Cu2O(100) with 5.6 bridging OH per nm² (a model of copper's native oxide), reaction SiMe2(NMe2)2 → SiMe2(NMe2)* + NMe2* (with further changes of bonds; SiMe2(NMe2)2 = bis(dimethylamino)dimethylsilane), 1.43 nm² cell by rev-vdW-DF2//r2SCAN+rVV10 (remark: r2SCAN+rVV10 missed its lab check on barriers; the saddle covers only part of the step) => activation energy E_a referenced to the adsorbed state 1.58 eV, apparent activation energy relative to the separated reactants 0.71 eV
gaseous AsH2(SiMe3), name: (trimethylsilyl)arsine by ωB97M-V//ωB97X-D3(BJ) => contribution of arsenic 4p atomic orbitals to the molecular orbital that loses an electron on vertical ionization 68 %, contribution of silicon 3p atomic orbitals to the molecular orbital that loses an electron on vertical ionization 11 %, contribution of carbon 2p atomic orbitals to the molecular orbital that loses an electron on vertical ionization 8 %, contribution of arsenic 4s atomic orbitals to the molecular orbital that loses an electron on vertical ionization 6 %, contribution of hydrogen 1s atomic orbitals to the molecular orbital that loses an electron on vertical ionization 4 %, r_rms (ionized orbital, vertical ionization) 1.9 Å
Σ11 (113)[1-10] symmetric tilt grain boundary in rock-salt ZrN by r²SCAN => radius of the largest empty sphere, measured to the nearest atom center 2.32 Å
an isolated pair of neutral Fe and Kr atoms, lowest electronic state found, relative to the separate atoms by scalar-relativistic PBE0 (remark: not checked against measurements) => E_int at R = 0.6 Å 858.6 eV, E_int at R = 0.7 Å 505.3 eV, E_int at R = 0.8 Å 301.2 eV, E_int at R = 0.9 Å 180.7 eV, E_int at R = 1 Å 113.5 eV, E_int at R = 1.1 Å 72.52 eV
In-Ga-Zn oxide (amorphous, 2:1:1 metal atomic ratio), O atom (bonded to 3 In and 1 Ga; 2.96 Å from the defect) at an O vacancy holding two H (charge +2; as one H on metal and a hydroxyl; the missing O was bonded to 3 In and 1 Zn; nearest metals Zn at 1.8 Å, In at 2.1 Å, In at 2.4 Å, In at 2.4 Å and Ga at 3.8 Å) by r²SCAN (remark: not checked against measurements; a learned potential made the glass; without the cell's charged background, about 0.2 eV higher per unit of positive charge; with the core hole its sign may differ) => O 1s XPS binding energy shift (initial-state approximation) referenced to the mean of all O sites in the defect-free film 0.57 eV, initial-state oxygen 1s core-electron binding energy minus that of the same atom without the defect 0.35 eV
adsorbed O2 on an unsupported WSe2 monolayer, adsorbed without dissociation, 0.66/nm² by HSE06-D3//r2SCAN+rVV10 (remark: not checked against measurements) => binding energy to the surface (negative if bound) -0.12 eV
gas-phase reaction BHI2 → BHI + I by a collision-limit estimate on ωB97M(2)//PBE0-D3(BJ) (remark: not checked against measurements) => log10(k∞,max/s⁻¹) at 200 °C -21.6, log10(k∞,max/s⁻¹) at 300 °C -14.9, log10(k∞,max/s⁻¹) at 400 °C -10.2
a-Si3N4 with 4.3 NH2/nm² and 4.3 NH/nm², tetrakis(dimethylamido)hafnium adsorbed on a full inhibitor layer of HCOOH (bound by HCOOH + NH2* → CHO2* + NH3; 4.3 per nm²), slab cell with a surface area of 1.16 nm² by HSE06-D3(BJ)//r2SCAN+rVV10 (remark: not checked against measurements; one patch of a glass that a learned potential made; the slab has a lower form) => E_ads of the molecule (negative = bound) -1.01 eV